Simulation summary

CCSD(T)//ωB97X-D3(BJ) predicts that the gas-phase dissociative electron attachment e⁻ + Si(NH2)(OMe) → Si(NH2) + OCH3⁻ (remark: not checked against measurements) has a thermodynamic energy threshold E_thr at 0 K of 3.10 eV. r²SCAN+rVV10 gives one Au atom on a free-standing octahedral (1T) HfS2 monolayer missing one S atom from its upper face (relaxed adsorption geometry, approach from above, periodic sheet of 47 atoms) (remark: the spin state depends on the k-mesh) an E_HOMO − E_vac (atom side) of -5.04 eV and a lowest unoccupied level relative to vacuum on the atom side of -4.91 eV. optB88-vdW//rev-vdW-DF2 gives the reaction NH3* + Cl* → NH2* + HCl* on Al-terminated Al3Ti(110) (remark: the same calculation in rev-vdW-DF2 missed its lab check; a lower minimum lies just before the saddle) a barrier height from the separately adsorbed reactants of 1.38 eV. HSE06 predicts that N_O in amorphous In-Ga oxide (In:Ga = 1:2) (on a threefold O site with Ga (1.84, 1.88 Å) and In (2.17 Å) neighbors in the defect-free host, Fermi energy at the conduction band edge, with respect to ½N2 and ½O2) (remark: a learned potential made the glass; not checked against measurements, and a related check on crystals missed; one site in one model) has an energy required to form the defect in charge state -1 of 3.83 eV. scalar-relativistic r²SCAN predicts that the Ar–Te pair (neutral atoms, isolated) (lowest-energy spin-unrestricted solution found) has a net number of unpaired electrons at 2 Å of 0.00, a net number of unpaired electrons at 2.2 Å of 0.00, a net number of unpaired electrons at 2.4 Å of 0.00, a net number of unpaired electrons at 2.6 Å of 2, a net number of unpaired electrons at 2.8 Å of 2 and a net number of unpaired electrons at 3 Å of 2. HSE06 gives Y3InC [Pm-3m] (r2SCAN structure) (remark: its Fermi surface is small, so slight doping could change this greatly) a resistivity–mean free path product, constant-λ approximation of 253 ×10⁻¹⁶ Ω m². ωB97M-V//PBE0-D3(BJ) predicts that the gas-phase reaction AlMeCl2 + NH3 → AlCl2(NH2) + CH4 (remark: not checked against measurements; the barrier from the reactants' complex may be much higher) has an enthalpy of activation at 298 K (one step, relative to separated reactants) of 15.9 kJ mol⁻¹, a one-step Gibbs activation energy at 298 K and 1 bar with respect to the free reactants of 62 kJ mol⁻¹, a one-step Gibbs activation energy at 500 K and 1 bar with respect to the free reactants of 93 kJ mol⁻¹ and a one-step Gibbs activation energy at 700 K and 1 bar with respect to the free reactants of 123 kJ mol⁻¹. B2GP-PLYP-D3(BJ)//ωB97X-D3(BJ) predicts that the gas-phase dissociative ionization e⁻ + TiMe → Ti + CH3⁺ + 2 e⁻ (remark: not checked against measurements; a ground state's spin is unsure) has a thermodynamic energy threshold E_thr at 0 K of 11.77 eV. PBEsol on rescaled r²SCAN geometries gives interstitial N paired with Cl substituting for Cu in copper [Fm-3m] (108-atom host supercell) (remark: not checked against measurements) an E_bind for the most energetically favourable geometry found (positive if bound) of 0.273 eV. ωB97M-V//ωB97X-D3(BJ) gives the gas-phase dissociation Hf(OMe)4(CO)⁺ → Hf(OMe)3(CO)⁺ + OCH3 (remark: not checked against measurements) a dissociation energy D_0 of 1.34 eV. ωB97X-D3(BJ) predicts that gaseous Ta(tBu)Cl4 (name: (tert-butyl)tetrachlorotantalum) has a zero-point energy of 3.468 eV. ωB97X-D3(BJ) gives gaseous PF2Br⁻ (doublet, anion of: bromodifluorophosphine) a highest fluorine atomic spin population (Hirshfeld) of 0.08 and a Hirshfeld spin population on the Br atom of 0.03. transition-state theory on r²SCAN+rVV10 predicts that the reaction Mo(cht)(CO)3 → Mo(cht)(CO)2* + CO (Mo(cht)(CO)3 = tricarbonyl(cycloheptatriene)molybdenum) on (3 NH2 + 1 NH3) per 4 top Al atoms on AlN(0001) (A = 1.00 nm², P = 10 Pa) (remark: this method missed its lab check on sticking probabilities; the polar slab has an unscreened field) has an Arrhenius activation energy of the surface reaction starting from the adsorbed state at 250 °C of 1.73 eV, a log10 of the pre-exponential factor for the reaction from the adsorbed state in s⁻¹ at 250 °C of 12.8, a log k (base 10, k in s⁻¹) for the surface reaction from the adsorbed state at 250 °C of -3.9, a base-10 logarithm of the reverse rate coefficient in s⁻¹ at 250 °C of 7.2 and a lg of the reactive collision probability at the surface at 250 °C of -15.8. HSE06 gives the polar Pca2₁ phase of HfO2 with 9.38 cat.% Mn and compensating vacancies on 4.69% of O sites (relaxed lattice parameters and positions (zero stress), one Hf29Mn3O61 SQS, no configurational averaging) (remark: the polar phase is strongly distorted; linear only in small fields) a one third of the trace of the static dielectric tensor at fixed strain of 29.0, a static dielectric constant for E ∥ a (long axis), clamped cell of 21.0, an ε_22(0), electronic plus ionic, at fixed strain of 25.1 and a static dielectric tensor component ε_33 at fixed strain, with 3 along the polar axis c of 40.8. HISS predicts that a Pt atom occupying a Si lattice site (Pt(Si)) in beta-silicon nitride (total magnetization (μB): 1 for q = +1, 0 for q = 0) (remark: such barriers missed their lab check, and real ones can be far lower) has a classical hole-capture energy barrier from the crossing of the configuration-coordinate curves, initial charge 0 of 0.10 eV and a ΔE_b for h⁺ capture (Marcus), initial charge state 0 of 0.08 eV. optB88-vdW//rev-vdW-DF2 predicts that the surface reaction Al(CH3)3Cl* + RhCl2* ⟶ Al(CH3)2Cl* + Rh(CH3)Cl2* on the Al/Rh-terminated RhAl(110) slab (remark: the same calculation in rev-vdW-DF2 missed its lab check; a pose with a barely broken bond is lower; the saddle is only one stage's, and another may be higher; DFT didn't follow the whole path) has a barrier height from the separately adsorbed reactants of 0.51 eV.